B3LYP-D4/C-PCM predicts that Si–O bond cleavage in Si(OSiH3)2(OH)-OSiH3 (a cluster model of SiO2) by NH2O⁻ in aqueous solution (microsolvated by 3 extra waters, 1 mol/L etchant, associative route) (remark: this method missed its lab check; B3LYP-D4 and ωB97M-V disagree, so the saddle may be misplaced; a lower path may exist) has a Gibbs free energy rise ΔG (25 °C, between the two barrier-defining points of ωB97M-V) of 98.1 kJ/mol. B3LYP-D4/C-PCM predicts that HF-induced Si–N scission of Si(OSiH3)3-NHSiH3 (SiON cluster model) in water (microsolvated by 3 extra waters, 1 mol/L etchant, associative route) (remark: this method missed its lab check; ωB97M-V's Si-N barriers are far below those from measured etch rates) has a Gibbs free energy rise ΔG (25 °C, between the two barrier-defining points of ωB97M-V) of 66.0 kJ/mol. B3LYP-D4/C-PCM predicts that the aqueous cleavage of the Si-Ge bond of Si(OSiH3)3-GeH3 (a cluster model of SiGe under its native oxide) by F⁻ (microsolvated by 3 extra waters, 1 mol/L etchant, associative route) (remark: this method missed its lab check; rough, as its top isn't a saddle; ωB97M-V's barriers for Ge and SiGe are far above those from measured etch rates) has a Gibbs free energy rise ΔG (25 °C, between the two barrier-defining points of ωB97M-V) of 40.7 kJ/mol. B3LYP-D4/C-PCM predicts that the aqueous cleavage of the Ge-O bond of Ge(OH)3-OSi(OH)3 (a cluster model of SiGe's oxide) by F⁻ (3 further explicit waters, etchant at 1 mol/L, associative path) (remark: this method missed its lab check) has a Gibbs free energy rise ΔG (25 °C, between the two barrier-defining points of ωB97M-V) of 51.6 kJ/mol. B3LYP-D4/C-PCM gives solution-phase Ge–H scission by HF (germanium model cluster GeH(GeH3)2–H, water as solvent) (1 further explicit water, etchant at 1 mol/L, direct path with no adduct) (remark: this method missed its lab check; ωB97M-V's barriers for Ge and SiGe are far above those from measured etch rates) a Gibbs free energy rise ΔG (25 °C, between the two barrier-defining points of ωB97M-V) of 158.9 kJ/mol. B3LYP-D4/C-PCM gives Si(SiH3)2(OH)-SiH3 + HO2⁻ (aqueous Si–Si cleavage, O–O bond retained, Si cluster model) (microsolvated by 3 extra waters, 1 mol/L etchant, associative route) (remark: this method missed its lab check) a Gibbs free energy rise ΔG (25 °C, between the two barrier-defining points of ωB97M-V) of 65.0 kJ/mol. B3LYP-D4/C-PCM predicts that Ge–O bond cleavage in GeF3-OGe(OH)3 (a cluster model of GeO2) by HF in aqueous solution (microsolvated by 3 extra waters, 1 mol/L etchant, associative route) (remark: this method missed its lab check) has a Gibbs free energy rise ΔG (25 °C, between the two barrier-defining points of ωB97M-V) of 29.4 kJ/mol. B3LYP-D4/C-PCM gives the cleavage of the Si–O bond in the Hf silicate model cluster Si(OH)3-OHf(OH)3 by aqueous HF in the presence of H3O⁺ (3 more waters included explicitly, 1 mol dm⁻³ etchant with its components already associated, proceeds associatively) (remark: this method missed its lab check; the metal has fewer neighbors than in many solids, so may react far more easily than its film; the metal may hold too few waters; forms with a further bridge, which can be much lower, were left out) a Gibbs free energy rise ΔG (25 °C, between the two barrier-defining points of ωB97M-V) of 76.9 kJ/mol.